NiRhTeO6 (space group P42nm), element: Rh; PBEsol+U+V (U and V by linear response); largest moment of an atom by PBEsol+U+V: 1.71 μB